HSE06 hybrid DFT predicts that Ge4Si7C (P3m1, trigonal) (on the lattice of Sn4Si7C) has a calculated electronic band gap of 0.00 eV.
PET-OMat-S (machine-learned potential) gives Fe8RuNi (P3m1, trigonal) an elastic stiffness constant C44 of 105.8 GPa, a ν_H of 0.173, a longitudinal sound speed in the polycrystalline material of 5.746 km s⁻¹, a shear sound speed (polycrystalline) of 3.613 km s⁻¹ and a Θ_D (elastic) of 535.9 K.
MACE-MPA-0 (machine-learned potential) predicts that Ti2PtAl3 (P6_3/mmc, hexagonal) (+3% biaxial strain in the (0001) plane) has an energy difference ΔE with respect to the unstrained lattice of 16.48 meV/atom and a half-trace of the in-plane stress tensor (compression negative) of 5.465 GPa.
GGA-PBEsol predicts that In3GaP4 (Amm2) (remark: without LO-TO splitting) has a maximum zone-center phonon frequency (no LO-TO splitting) of 339 1/cm.
GGA-PBEsol gives ordered NiIr2Ga0.5Al0.5 (P4/mmm, tetragonal) a magnetic moment per atom of 0.34 Bohr magnetons per atom.
DFT-LDA predicts that Sr2CuPd3P4 (P-4m2, tetragonal) has a density of states within about 0.2 eV of the Fermi energy of 0.359 states/eV per atom.
r2SCAN+D3(BJ) gives W2HfS5Te (Cm, monoclinic) a ΔH_f of -0.99 eV/atom.
r2SCAN meta-GGA predicts that Ti3Nb2C4 (C2/m, monoclinic) (-3.6% biaxial strain in the (010) plane) has a density of states within about 0.2 eV of the Fermi energy of 0.321 states/eV per atom, an energy difference ΔE with respect to the unstrained lattice of 53.63 meV/atom and a half-trace of the in-plane stress tensor (compression negative) of -21.43 GPa.
GGA-PBEsol gives Fe5Pt4Mn (P4/mmm, tetragonal) an elastic stiffness constant C13 of 152.1 GPa, an elastic stiffness constant C33 of 252.1 GPa, an elastic stiffness constant C44 of 131.6 GPa, a largest single-site spin moment (m_max) of 2.989 μ_B, a ν_H of 0.288 and a longitudinal sound speed in the polycrystalline material of 4.895 km s⁻¹.
r2SCAN meta-GGA predicts that LiLa2TaO6 (P2_1/c, monoclinic) (at 3 GPa) has a V/N of 12.6 Å³ per atom.
DFT-LDA predicts that ordered Sn0.5Ge0.5 (Pmma, orthorhombic) has a density of states within about 0.4 eV of the Fermi energy of 0.112 states/eV per atom, a Hill shear modulus of 29.61 GPa, a Hill Young's modulus E_H of 75.19 GPa, a ν_H of 0.270, a calculated Vickers hardness (empirical relation) of 4.471 GPa and a longitudinal sound speed in the polycrystalline material of 4.097 km s⁻¹.
GGA-PBEsol predicts that MgNa2SnS4 (P-42m) (on the lattice of MgAg2SnS4) has an average electron effective mass of 0.29 m_e.
MACE-MPA-0 (machine-learned potential) predicts that Mo2CuCo5 (Amm2) has a Hill shear modulus of 114.8 GPa, a Hill Young's modulus E_H of 295.5 GPa, a ν_H of 0.287, a longitudinal sound speed in the polycrystalline material of 6.292 km s⁻¹, a shear sound speed (polycrystalline) of 3.437 km s⁻¹ and a Θ_D (elastic) of 501.9 K.
HISS predicts that BaCdZn2 (R3m) has a density of states within about 0.2 eV of the Fermi energy of 0.551 states/eV per atom and an average band velocity magnitude at E_F of 5.063 10⁵ m/s.
GGA-PBEsol predicts that GaSbO4 (Pnc2) (remark: doubtful) has a relative permittivity ε_r (electronic contribution, averaged over directions) of 4.720 and a directionally averaged long-wavelength refractive index of 2.172.
HSE06 hybrid DFT gives MgCd3Zn2S6 (P3m1, trigonal) (-3% biaxial strain in the (11-20) plane) a cell parameter a of 3.970 Å, a lattice constant c of 19.23 Å, a density of 4.203 g cm⁻³, a mean distance to the closest neighbouring atom of 2.414 Å, a shortest center-to-vertex distance in the Cd coordination polyhedron of 2.493 Å and a longest Cd bond length in the first coordination shell of 2.519 Å.
HSE06 hybrid DFT predicts that Au2SO3 (P21/c) has a calculated electronic band gap of 2.48 eV.
GGA-PBEsol gives SrAuO2 (R-3m, rhombohedral) a density of states within about 0.2 eV of the Fermi energy of 1.466 states/eV per atom, an average band velocity magnitude at E_F of 1.416 10⁵ m/s, a Hill shear modulus of 14.40 GPa, a Hill Young's modulus E_H of 40.08 GPa, an elastic stiffness constant C11 of 77.92 GPa and an elastic stiffness constant C12 of 36.21 GPa.
DFT-LDA predicts that Mn6NiBi2 (P-62m) (remark: doubtful: it relaxed to a cell whose proportions differ from the given one's by over 8%) has a density of states within about 0.2 eV of the Fermi energy of 0.942 states/eV per atom, a spin polarization near the Fermi level of -21.12 % and a largest single-site spin moment (m_max) of 2.992 μ_B.
r2SCAN+D3(BJ) gives C22H8NiO6S12 (P2_1/c, monoclinic) (remark: doubtful: the result may have an error that comes from the set-up or the analysis) an average electron effective mass of 2.13 m_e.
HISS gives C24H56BiI9N4 (P-1, triclinic) (-1.5% uniaxial strain along [010]) an average electron effective mass of 4.87 m_e.
PBEsol+D3(BJ) gives ordered Mg0.5Cd0.5S (P-4m2, tetragonal) (on the lattice of MgCdSe2) a Hill shear modulus of 19.76 GPa, a Hill Young's modulus E_H of 49.36 GPa, an elastic stiffness constant C11 of 64.21 GPa, an elastic stiffness constant C12 of 10.62 GPa and an elastic stiffness constant C13 of 24.30 GPa.
r2SCAN meta-GGA predicts that Ag2InSeS2 (Cc, monoclinic) (+2% biaxial strain in the (001) plane) has a calculated electronic band gap of 0.00 eV.
r2SCAN meta-GGA gives NbIrCoCu (F-43m, cubic) a density of states within about 0.2 eV of the Fermi energy of 0.343 states/eV per atom, an average band velocity magnitude at E_F of 3.104 10⁵ m/s, a Hill shear modulus of 51.17 GPa, a Hill Young's modulus E_H of 143.6 GPa, an elastic stiffness constant C11 of 261.4 GPa and an elastic stiffness constant C12 of 239.2 GPa.
r2SCAN meta-GGA predicts that KPH (P1, triclinic) (-3% uniaxial strain along [100]) (remark: doubtful: it relaxed to a cell whose proportions differ from the given one's by over 8%) has an average electron effective mass of 0.51 m_e.
AM05 gives VAu (P4/mmm, tetragonal) (-3% uniaxial strain along [001]) a density of states within about 0.2 eV of the Fermi energy of 1.369 states/eV per atom and an average band velocity magnitude at E_F of 3.230 10⁵ m/s.
SevenNet-0 (machine-learned potential) gives La4AsS7 (P-4m2, tetragonal) a ΔH_f of -1.74 eV/atom.
r2SCAN meta-GGA gives Ti5TaRu6 (Cmmm, orthorhombic) (-3% biaxial strain in the (100) plane) a density of states within about 0.4 eV of the Fermi energy of 0.420 states/eV per atom, an energy difference ΔE with respect to the unstrained lattice of 39.00 meV/atom and a half-trace of the in-plane stress tensor (compression negative) of -14.60 GPa.
SCAN gives SnPbMg2Se2Te2 (P3m1, trigonal) (remark: doubtful) an average electron effective mass of 0.35 m_e.
HSE06 hybrid DFT gives Cs2NbO3F (I4mm, tetragonal) (on the lattice of Rb2NbO3F) (remark: doubtful) an average electron effective mass of 0.45 m_e.
GGA-PBEsol predicts that C4H7BrINTe2 (Cc, monoclinic) has an average electron effective mass of 1.92 m_e.
PET-OMat-S (machine-learned potential) gives HfTi2Pd4Sb4 (Ama2, orthorhombic) a V/N of 22.1 Å³ per atom.